Simulation summary

Within N12, LaNaO$_{6}$Zr$_{2}$ [C2/c] (remark: doubtful: it includes the strain energy of another functional's geometry) is found to have an energy difference ΔE with respect to the R3 phase of 92.42 meV atom⁻¹.